Computed values

- monoclinic In5GaAs6 (Cm, monoclinic), (010)-oriented surface, film 6.5 angstroms in thickness: PET-OMat-S (machine-learned potential) surface formation energy 0.48 J/m2
- aluminium, (0001)-cut slab, thickness ~7 Å, In replacing the outermost Al atoms: DFT (PBEsol) (remark: doubtful) work function Φ 3.98 eV
- tetragonal Ga2AlAs2Sb (I-4m2, tetragonal), (100)-oriented surface, film 8.4 angstroms in thickness: PBE+D3(BJ) (remark: doubtful: it includes the strain energy of another functional's geometry) surface formation energy 0.75 J/m2
- tetragonal hafnium zirconate (I41/a, tetragonal), neutral zirconium self-interstitial (Zr_i), periodic cell with 24 atoms: DFT (PBEsol) theoretical widest gap in the density of states around E_F 1.809 eV, theoretical energy gap between occupied and unoccupied states 0.724 eV